{"compound": "Ba2 Se4 Te1", "space_group": "P21/m", "method": "r2SCAN+rVV10 shifted to the HSE06 gap", "long-wavelength index of refraction": 2.89, "electronic part of the relative permittivity (ε_el)": 8.37, "n(589 nm)": 3.68, "long-wavelength Δn": 0.616, "birefringence at 589 nm": 1.094, "photon energy at which the direct absorption coefficient reaches 1 μm⁻¹ [eV]": 1.68}
{"compound": "BaAgScS3", "space_group": "P21/m", "method": "r2SCAN shifted to the HSE06 gap", "long-wavelength index of refraction": 2.49, "electronic part of the relative permittivity (ε_el)": 6.19, "n(589 nm)": 2.70, "long-wavelength Δn": 0.077, "birefringence at 589 nm": 0.126, "photon energy at which the direct absorption coefficient reaches 1 μm⁻¹ [eV]": 2.49}
{"compound": "Co1 I1 In2 O8", "space_group": "Cmmm", "method": "r2SCAN shifted to the HSE06 gap", "long-wavelength index of refraction": 2.10, "electronic part of the relative permittivity (ε_el)": 4.40, "n(589 nm)": 2.19, "long-wavelength Δn": 0.316, "birefringence at 589 nm": 0.410, "Abbe value": 14}
{"compound": "F10 Rb1 Sc3", "space_group": "Pmma", "method": "r2SCAN shifted to the HSE06 gap", "long-wavelength index of refraction": 1.49, "electronic part of the relative permittivity (ε_el)": 2.22, "n(589 nm)": 1.50, "long-wavelength Δn": 0.025, "birefringence at 589 nm": 0.026, "Abbe value": 82}